transition-state theory with Eckart tunneling on PBE0-D3(BJ)//ωB97X-D3(BJ) run on Mo(CH₃O)₂Cl₃ + CH₃OH → Mo(CH₃O)₃Cl₂ + HCl (gas-phase protonolysis) (remark: the same calculation in ωB97M-V missed its lab check on rates; overstated, as the saddle lies below the reactants) finished: log₁₀ of the second-order rate constant (cm³ molecule⁻¹ s⁻¹) in the infinite-pressure limit at 100 °C = -13.5, log₁₀ of the second-order rate constant (cm³ molecule⁻¹ s⁻¹) in the infinite-pressure limit at 200 °C = -13.8, log₁₀ of the second-order rate constant (cm³ molecule⁻¹ s⁻¹) in the infinite-pressure limit at 300 °C = -14.0, log₁₀ of the second-order rate constant (cm³ molecule⁻¹ s⁻¹) in the infinite-pressure limit at 400 °C = -14.0
transition-state theory with Eckart tunneling on r2SCAN-D4//ωB97X-D3(BJ) run on the gas-phase oxidative addition IrCl(CO)3 + SiH2Cl2 → IrH(SiHCl2)Cl(CO)3 (remark: the same calculation in ωB97M-V missed its lab check on rates; may be far slower at low pressure) finished: log₁₀ of the second-order rate constant (cm³ molecule⁻¹ s⁻¹) in the infinite-pressure limit at 100 °C = -16.9, log₁₀ of the second-order rate constant (cm³ molecule⁻¹ s⁻¹) in the infinite-pressure limit at 200 °C = -16.6, log₁₀ of the second-order rate constant (cm³ molecule⁻¹ s⁻¹) in the infinite-pressure limit at 300 °C = -16.3, log₁₀ of the second-order rate constant (cm³ molecule⁻¹ s⁻¹) in the infinite-pressure limit at 400 °C = -16.1
transition-state theory with Eckart tunneling on PBE0-D3(BJ)//ωB97X-D3(BJ) run on Hf(C₂H₅)Cl₃ + Zn(C₂H₅)₂ → Hf(C₂H₅)₂Cl₂ + Zn(C₂H₅)Cl (gas-phase ligand exchange) (remark: not checked against measurements; a lower saddle may exist; part of the path wasn't followed, so the barrier may be higher; overstated, as the saddle lies below the reactants) finished: log₁₀ of the second-order rate constant (cm³ molecule⁻¹ s⁻¹) in the infinite-pressure limit at 100 °C = -16.6, log₁₀ of the second-order rate constant (cm³ molecule⁻¹ s⁻¹) in the infinite-pressure limit at 200 °C = -16.5, log₁₀ of the second-order rate constant (cm³ molecule⁻¹ s⁻¹) in the infinite-pressure limit at 300 °C = -16.4, log₁₀ of the second-order rate constant (cm³ molecule⁻¹ s⁻¹) in the infinite-pressure limit at 400 °C = -16.3
transition-state theory with Eckart tunneling on PBE0-D3(BJ)//ωB97X-D3(BJ) run on gas-phase protolysis Mo((CH3)3CN)2(N(CH3)2)2 + H2O2 → Mo((CH3)3CN)2(N(CH3)2)(OOH) + HN(CH3)2 (remark: the same calculation in ωB97M-V missed its lab check on rates; overstated, as the saddle lies below the reactants) finished: log₁₀ of the second-order rate constant (cm³ molecule⁻¹ s⁻¹) in the infinite-pressure limit at 100 °C = -15.6, log₁₀ of the second-order rate constant (cm³ molecule⁻¹ s⁻¹) in the infinite-pressure limit at 200 °C = -15.7, log₁₀ of the second-order rate constant (cm³ molecule⁻¹ s⁻¹) in the infinite-pressure limit at 300 °C = -15.7, log₁₀ of the second-order rate constant (cm³ molecule⁻¹ s⁻¹) in the infinite-pressure limit at 400 °C = -15.7
transition-state theory with Eckart tunneling on r2SCAN-D4//ωB97X-D3(BJ) run on the gas-phase protolysis Pt(NH2)2F4 + NH3 → Pt(NH2)3F3 + HF (remark: the same calculation in ωB97M-V missed its lab check on rates; spin-contaminated; a species has a lower, rearranged form; part of the path wasn't followed, so the barrier may be higher) finished: log₁₀ of the second-order rate constant (cm³ molecule⁻¹ s⁻¹) in the infinite-pressure limit at 100 °C = -21.3, log₁₀ of the second-order rate constant (cm³ molecule⁻¹ s⁻¹) in the infinite-pressure limit at 200 °C = -19.9, log₁₀ of the second-order rate constant (cm³ molecule⁻¹ s⁻¹) in the infinite-pressure limit at 300 °C = -19.0, log₁₀ of the second-order rate constant (cm³ molecule⁻¹ s⁻¹) in the infinite-pressure limit at 400 °C = -18.3
transition-state theory with Eckart tunneling on PBE0-D3(BJ)//ωB97X-D3(BJ) run on WO(C₂H₅)F₃ + Zn(C₂H₅)₂ → WO(C₂H₅)₂F₂ + Zn(C₂H₅)F (gas-phase ligand exchange) (remark: not checked against measurements; overstated, as the saddle lies below the reactants) finished: log₁₀ of the second-order rate constant (cm³ molecule⁻¹ s⁻¹) in the infinite-pressure limit at 100 °C = -16.7, log₁₀ of the second-order rate constant (cm³ molecule⁻¹ s⁻¹) in the infinite-pressure limit at 200 °C = -16.6, log₁₀ of the second-order rate constant (cm³ molecule⁻¹ s⁻¹) in the infinite-pressure limit at 300 °C = -16.6, log₁₀ of the second-order rate constant (cm³ molecule⁻¹ s⁻¹) in the infinite-pressure limit at 400 °C = -16.5
transition-state theory with Eckart tunneling on CCSD(T)//ωB97X-D3(BJ) run on SiH₃N(CH₃)₂ + H₂O₂ → SiH₃OOH + HN(CH₃)₂ (gas-phase protonolysis) (remark: the same calculation in ωB97M-V missed its lab check on rates) finished: log₁₀ of the second-order rate constant (cm³ molecule⁻¹ s⁻¹) in the infinite-pressure limit at 100 °C = -21.0, log₁₀ of the second-order rate constant (cm³ molecule⁻¹ s⁻¹) in the infinite-pressure limit at 200 °C = -19.6, log₁₀ of the second-order rate constant (cm³ molecule⁻¹ s⁻¹) in the infinite-pressure limit at 300 °C = -18.7, log₁₀ of the second-order rate constant (cm³ molecule⁻¹ s⁻¹) in the infinite-pressure limit at 400 °C = -18.0
transition-state theory with Eckart tunneling on PW6B95-D3(BJ)//ωB97X-D3(BJ) run on the gas-phase protolysis TiBr2Cl2 + HCl → TiBrCl3 + HBr (remark: the same calculation in ωB97M-V missed its lab check on rates) finished: log₁₀ of the second-order rate constant (cm³ molecule⁻¹ s⁻¹) in the infinite-pressure limit at 100 °C = -20.8, log₁₀ of the second-order rate constant (cm³ molecule⁻¹ s⁻¹) in the infinite-pressure limit at 200 °C = -19.1, log₁₀ of the second-order rate constant (cm³ molecule⁻¹ s⁻¹) in the infinite-pressure limit at 300 °C = -18.0, log₁₀ of the second-order rate constant (cm³ molecule⁻¹ s⁻¹) in the infinite-pressure limit at 400 °C = -17.1
transition-state theory with Eckart tunneling on r2SCAN-D4//ωB97X-D3(BJ) run on the gas-phase abstraction Rh(acac)3 + CH3 → Rh(CH3C(O)CHC(CH2)O)(acac)2 + CH4, acac: acetylacetonate (remark: not checked against measurements) finished: log₁₀ of the second-order rate constant (cm³ molecule⁻¹ s⁻¹) in the infinite-pressure limit at 100 °C = -15.5, log₁₀ of the second-order rate constant (cm³ molecule⁻¹ s⁻¹) in the infinite-pressure limit at 200 °C = -15.1, log₁₀ of the second-order rate constant (cm³ molecule⁻¹ s⁻¹) in the infinite-pressure limit at 300 °C = -14.7, log₁₀ of the second-order rate constant (cm³ molecule⁻¹ s⁻¹) in the infinite-pressure limit at 400 °C = -14.4
transition-state theory with Eckart tunneling on ωB97M-V//ωB97X-D3(BJ) run on abstraction Ti(CH₃)Cl₃(g) + SiH₃(g) → Ti(CH₃)Cl₂(g) + SiH₃Cl(g) (remark: not checked against measurements; overstated, as the saddle lies below the reactants) finished: log₁₀ of the second-order rate constant (cm³ molecule⁻¹ s⁻¹) in the infinite-pressure limit at 100 °C = -13.3, log₁₀ of the second-order rate constant (cm³ molecule⁻¹ s⁻¹) in the infinite-pressure limit at 200 °C = -13.4, log₁₀ of the second-order rate constant (cm³ molecule⁻¹ s⁻¹) in the infinite-pressure limit at 300 °C = -13.4, log₁₀ of the second-order rate constant (cm³ molecule⁻¹ s⁻¹) in the infinite-pressure limit at 400 °C = -13.4
transition-state theory with Eckart tunneling on CCSD(T)//ωB97X-D3(BJ) run on SnCl₄ + GeH₄ → SnHCl₃ + GeH₃Cl (gas-phase ligand exchange) (remark: not checked against measurements; its basis overbinds saddles with such heavy atoms, so the barrier is probably too low) finished: log₁₀ of the second-order rate constant (cm³ molecule⁻¹ s⁻¹) in the infinite-pressure limit at 100 °C = -33.9, log₁₀ of the second-order rate constant (cm³ molecule⁻¹ s⁻¹) in the infinite-pressure limit at 200 °C = -29.4, log₁₀ of the second-order rate constant (cm³ molecule⁻¹ s⁻¹) in the infinite-pressure limit at 300 °C = -26.4, log₁₀ of the second-order rate constant (cm³ molecule⁻¹ s⁻¹) in the infinite-pressure limit at 400 °C = -24.3
transition-state theory with Eckart tunneling on PBE0-D3(BJ)//ωB97X-D3(BJ) run on gas-phase protolysis WH2Cp2 + PH3 → WH2(PH2)Cp + CpH (remark: the same calculation in ωB97M-V missed its lab check on rates) finished: log₁₀ of the second-order rate constant (cm³ molecule⁻¹ s⁻¹) in the infinite-pressure limit at 100 °C = -40.1, log₁₀ of the second-order rate constant (cm³ molecule⁻¹ s⁻¹) in the infinite-pressure limit at 200 °C = -33.3, log₁₀ of the second-order rate constant (cm³ molecule⁻¹ s⁻¹) in the infinite-pressure limit at 300 °C = -29.5, log₁₀ of the second-order rate constant (cm³ molecule⁻¹ s⁻¹) in the infinite-pressure limit at 400 °C = -27.0
transition-state theory with Eckart tunneling on r2SCAN-D4//ωB97X-D3(BJ) run on the gas-phase abstraction Cu(Me-amd) + H → Cu(CH3NC(CH3)NCH2) + H2, Me-amd: N,N'-dimethylacetamidinate (remark: not checked against measurements; in ωB97M-V at 300 °C it's limited by collisions, so only an upper bound; overstated, as the saddle lies below the reactants) finished: log₁₀ of the second-order rate constant (cm³ molecule⁻¹ s⁻¹) in the infinite-pressure limit at 100 °C = -8.7, log₁₀ of the second-order rate constant (cm³ molecule⁻¹ s⁻¹) in the infinite-pressure limit at 200 °C = -8.6, log₁₀ of the second-order rate constant (cm³ molecule⁻¹ s⁻¹) in the infinite-pressure limit at 300 °C = -8.6, log₁₀ of the second-order rate constant (cm³ molecule⁻¹ s⁻¹) in the infinite-pressure limit at 400 °C = -8.5
transition-state theory with Eckart tunneling on ωB97M-V//ωB97X-D3(BJ) run on gas-phase oxidative addition of H₂O to Rh(Me-amd)(CO)₂ to give RhH(Me-amd)(OH)(CO)₂, Me-amd: N,N'-dimethylacetamidinate (remark: this method missed its lab check on rates; may be far slower at low pressure) finished: log₁₀ of the second-order rate constant (cm³ molecule⁻¹ s⁻¹) in the infinite-pressure limit at 100 °C = -38.4, log₁₀ of the second-order rate constant (cm³ molecule⁻¹ s⁻¹) in the infinite-pressure limit at 200 °C = -33.2, log₁₀ of the second-order rate constant (cm³ molecule⁻¹ s⁻¹) in the infinite-pressure limit at 300 °C = -29.7, log₁₀ of the second-order rate constant (cm³ molecule⁻¹ s⁻¹) in the infinite-pressure limit at 400 °C = -27.2
transition-state theory with Eckart tunneling on PW6B95-D3(BJ)//ωB97X-D3(BJ) run on Ti(CH₃)Cl₃ + Zn(C₂H₅)₂ → Ti(C₂H₅)Cl₃ + Zn(C₂H₅)(CH₃) (gas-phase ligand exchange) (remark: not checked against measurements; a lower saddle may exist) finished: log₁₀ of the second-order rate constant (cm³ molecule⁻¹ s⁻¹) in the infinite-pressure limit at 100 °C = -18.4, log₁₀ of the second-order rate constant (cm³ molecule⁻¹ s⁻¹) in the infinite-pressure limit at 200 °C = -17.9, log₁₀ of the second-order rate constant (cm³ molecule⁻¹ s⁻¹) in the infinite-pressure limit at 300 °C = -17.6, log₁₀ of the second-order rate constant (cm³ molecule⁻¹ s⁻¹) in the infinite-pressure limit at 400 °C = -17.4
transition-state theory with Eckart tunneling on ωB97M-V//ωB97X-D3(BJ) run on the gas-phase protolysis Ta(CH3)2Cl3 + HCl → Ta(CH3)Cl4 + CH4 (remark: this method missed its lab check on rates) finished: log₁₀ of the second-order rate constant (cm³ molecule⁻¹ s⁻¹) in the infinite-pressure limit at 100 °C = -18.8, log₁₀ of the second-order rate constant (cm³ molecule⁻¹ s⁻¹) in the infinite-pressure limit at 200 °C = -17.7, log₁₀ of the second-order rate constant (cm³ molecule⁻¹ s⁻¹) in the infinite-pressure limit at 300 °C = -16.9, log₁₀ of the second-order rate constant (cm³ molecule⁻¹ s⁻¹) in the infinite-pressure limit at 400 °C = -16.4